DFT results

crystal, symmetry, system, theory, remark, result
Cu3SbS3, P212121, hole transport, r²SCAN + SOC, "The undoped crystal's own electrons and holes change the coefficient by 10 μV/K or more up to 10¹⁸ per cm³ at 900 K, and the second set's often at heavier doping and lower temperature too. Those values hang on the gap, and on giving electrons and holes the same relaxation time. r2SCAN usually makes a gap too narrow. HSE06 gives these bands a gap of 1.93 eV", (PF/τ)_max (300 K) 8.0 ×10¹⁰ W/(m K² s); (PF/τ)_max (600 K) 17 ×10¹⁰ W/(m K² s); (PF/τ)_max (900 K) 20 ×10¹⁰ W/(m K² s)
NaAl(PO4)F, C2/c, holes, r²SCAN + SOC, -, Seebeck coefficient at 300 K and a carrier concentration of 1e+18 cm⁻³ 672 μV K⁻¹; Seebeck coefficient at 300 K and a carrier concentration of 1e+19 cm⁻³ 474 μV K⁻¹; Seebeck coefficient at 300 K and a carrier concentration of 1e+20 cm⁻³ 282 μV K⁻¹; Seebeck coefficient at 300 K and a carrier concentration of 1e+21 cm⁻³ 124 μV K⁻¹
TlBiSe2, R-3m, -, r²SCAN and r²SCAN+rVV10, -, low-frequency dielectric constant 84.9
ordered BaSe1.5S0.5, P1, -, r²SCAN+rVV10, -, F_vib including zero-point energy at 50 K 21 meV per atom; F_vib including zero-point energy at 100 K 14 meV per atom; F_vib including zero-point energy at 200 K -14 meV per atom; F_vib including zero-point energy at 298 K -53 meV per atom; F_vib including zero-point energy at 600 K -217 meV per atom; F_vib including zero-point energy at 1000 K -495 meV per atom
Ca2BiSbO6, R3, -, r2SCAN, -, wavenumber of the highest-lying longitudinal polar phonon 662 cm⁻¹
SrS2O6, R3, -, r²SCAN+rVV10 and r²SCAN, -, stiffness coefficient c11 31.1 GPa; stiffness coefficient c12 21.2 GPa; stiffness coefficient c13 -1.5 GPa; stiffness coefficient c33 14.6 GPa; stiffness coefficient c44 2.1 GPa; stiffness coefficient c14 -1.2 GPa
rhombohedral CsGeBr3, R3m, -, HSE06 + SOC, -, Seebeck coefficient α at 900 K without doping 259 μV K⁻¹
BaSr2CrO5, I4/mcm, 300 K, r²SCAN+U, -, κL along a 1.8 W m⁻¹ K⁻¹; lattice thermal conductivity κl in the b direction 1.8 W m⁻¹ K⁻¹; lattice thermal conductivity κl in the c direction 1.7 W m⁻¹ K⁻¹